Simulation summary

* ZnGaInO<sub>4</sub> [P2/m, #10], (O<sub>i</sub> + O<sub>i</sub>) complex, with its cations ordered, net spin 0 μB at charge +2 and 1 μB at charge +1, in a metastable form at charge +2: DFT-HSE06 (remark: one charge is never the lowest (negative U); the pair isn't bound at some charges) (2+/+) CTL above the VBM 0.25 eV, (2+/+) CTL below the CBM 2.77 eV